harmonic transition-state theory on optB88-vdW//rev-vdW-DF2 run on Ir(CH2CHCH2)(CO)3* → Ir(CH2CCH2)(CO)3* + H* on Ir(111) already carrying 7.4 × 10¹⁴ O adatoms/cm², 1.61 nm² cell (remark: the same calculation in rev-vdW-DF2 missed its lab check on clean surfaces' barriers; a ligand is bound by another atom than usual; an adsorbed state may be short-lived; the barrier may be far too high, as the path may not begin at the reactant's lowest pose; may be too fast, as any rise to the separated fragments isn't counted) finished: log₁₀ of the forward rate constant k_f (s⁻¹) at 200 °C = 5.0, log₁₀ of the forward rate constant k_f (s⁻¹) at 300 °C = 6.5, log₁₀ of the forward rate constant k_f (s⁻¹) at 400 °C = 7.5
harmonic transition-state theory on optB88-vdW//rev-vdW-DF2 run on the reaction RhCp(CO)* → Rh(CO)* + (Cp)* on Rh(111) (remark: the same calculation in rev-vdW-DF2 missed its lab check on barriers; an adsorbate's ring lies on the surface, and has nearly left its metal; DFT didn't follow the whole path) finished: log₁₀ of the forward rate constant k_f (s⁻¹) at 200 °C = 6.6, log₁₀ of the forward rate constant k_f (s⁻¹) at 300 °C = 7.8, log₁₀ of the forward rate constant k_f (s⁻¹) at 400 °C = 8.6
harmonic transition-state theory on RPBE//rev-vdW-DF2 run on surface step NH3* + I* → NH2* + HI* on the Al/Cu-terminated (001) surface of η2-CuAl, indexed with b < c < a (remark: a lower minimum lies just before the saddle) finished: common logarithm of the rate constant of the forward reaction in s⁻¹ per site, at 200 °C and unit coverages = -4.4, common logarithm of the rate constant of the forward reaction in s⁻¹ per site, at 300 °C and unit coverages = -1.2, common logarithm of the rate constant of the forward reaction in s⁻¹ per site, at 400 °C and unit coverages = 1.1
harmonic transition-state theory on rev-vdW-DF2 run on O atom transfer from adsorbed CH3C(CH)O to the Al-terminated NiAl(100) surface, leaving CH3CCH* (remark: this method missed its lab check on barriers; the surface itself rearranges) finished: log₁₀ of the forward rate constant k_f (s⁻¹) at 200 °C = 6.5, log₁₀ of the forward rate constant k_f (s⁻¹) at 300 °C = 7.5, log₁₀ of the forward rate constant k_f (s⁻¹) at 400 °C = 8.1, common logarithm of the rate constant of the back reaction in s⁻¹ per site, at 300 °C and unit coverages = 0.3
harmonic transition-state theory on r2SCAN+rVV10//rev-vdW-DF2 run on MoOCl4(ads) → MoOCl3(ads) + Cl(ads) on Mo(321) at a CH3 precoverage of 7.2 nm⁻², 1.11 nm² cell (remark: the same calculation in rev-vdW-DF2 missed its lab check on clean surfaces' barriers; the layer rearranges into a higher form than its reference, and a lower one may exist; the saddle has no imaginary mode on a rigid slab; the search may have missed a lower arrangement of the layer; may be too fast, as any rise to the separated fragments isn't counted) finished: log₁₀ of the forward rate constant k_f (s⁻¹) at 200 °C = 9.8, log₁₀ of the forward rate constant k_f (s⁻¹) at 300 °C = 10.4, log₁₀ of the forward rate constant k_f (s⁻¹) at 400 °C = 10.8
harmonic transition-state theory on r2SCAN+rVV10//rev-vdW-DF2 run on reaction AlH3(N(CH3)3)* → AlH2(N(CH3)3)* + H* on Ru(0001) precovered with 3.1 Me-amd per nm², 1.59 nm² cell, Me-amd: N,N'-dimethylacetamidinate (remark: the same calculation in rev-vdW-DF2 missed its lab check on clean surfaces' barriers; may be too fast, as any rise to the separated fragments isn't counted) finished: log₁₀ of the forward rate constant k_f (s⁻¹) at 200 °C = 11.9, log₁₀ of the forward rate constant k_f (s⁻¹) at 300 °C = 12.2, log₁₀ of the forward rate constant k_f (s⁻¹) at 400 °C = 12.5, log₁₀ of the reaction probability per gas-surface collision at 300 °C, without blocking by the layer = 0.0
harmonic transition-state theory on rev-vdW-DF2 run on SiHCl3* → SiHCl2* + Cl* step on Si-terminated t-MoSi2(112) at a (CH3)3CN precoverage of 2.4 nm⁻², 1.65 nm² cell (remark: this method missed its lab check on clean surfaces' barriers; the barrier may be too low, as DFT didn't follow the whole path) finished: log₁₀ of the forward rate constant k_f (s⁻¹) at 200 °C = -4.8, log₁₀ of the forward rate constant k_f (s⁻¹) at 300 °C = -1.9, log₁₀ of the forward rate constant k_f (s⁻¹) at 400 °C = 0.1, log₁₀ of the reaction probability per gas-surface collision at 300 °C, without blocking by the layer = -15.0
harmonic transition-state theory on r2SCAN+rVV10//rev-vdW-DF2 run on reaction Hf(CH3O)(MeCp)* → Hf(MeCp)* + CH3O* on Hf/N-terminated HfN(100) (remark: the same calculation in rev-vdW-DF2 missed its lab check on barriers) finished: log₁₀ of the forward rate constant k_f (s⁻¹) at 200 °C = -4.9, log₁₀ of the forward rate constant k_f (s⁻¹) at 300 °C = -1.9, log₁₀ of the forward rate constant k_f (s⁻¹) at 400 °C = 0.3, common logarithm of the rate constant of the back reaction in s⁻¹ per site, at 300 °C and unit coverages = 5.2
harmonic transition-state theory on rev-vdW-DF2 run on reaction Cu(P(CH3)3)(acac)* → Cu(acac)* + P(CH3)3* on Al-terminated θ-CuAl2(001) precovered with 15.9 Al per nm², 1.83 nm² cell, acac: acetylacetonate (remark: this method missed its lab check on clean surfaces' barriers; an adsorbed state may be short-lived; may be too fast, as any rise to the separated fragments isn't counted) finished: log₁₀ of the forward rate constant k_f (s⁻¹) at 200 °C = 10.1, log₁₀ of the forward rate constant k_f (s⁻¹) at 300 °C = 10.8, log₁₀ of the forward rate constant k_f (s⁻¹) at 400 °C = 11.4
harmonic transition-state theory on RPBE//rev-vdW-DF2 run on the reaction CHCHCCCH* → C2H2* + CHCC* on Co/Si-terminated CoSi2(110) (remark: the surface itself rearranges) finished: log₁₀ of the forward rate constant k_f (s⁻¹) at 200 °C = -2.6, log₁₀ of the forward rate constant k_f (s⁻¹) at 300 °C = 0.3, log₁₀ of the forward rate constant k_f (s⁻¹) at 400 °C = 2.3